DFT results

With r2SCAN, with faces that a learned potential relaxed and DFT didn't, we obtain for Nd₂MgAg₂ [P4/mbm] (face: (0 0 1)) an E_f (5 nm NP, from slabs relaxed by MLIP, not DFT) of -0.044 eV per atom. Calculations on the (110) surface of Ni5Zn8 [I-43m] with RPBE (remark: relaxed again to a volume 8% larger than its try's) yield a DFT (RPBE) adsorption energy for O* of 0.26 eV.